Computed values

Within BEEF-vdW, Zr₆C₅O [C2/m] (remark: doubtful: it includes the strain energy of another functional's geometry) is found to have a formation energy per atom of -1.27 eV per atom.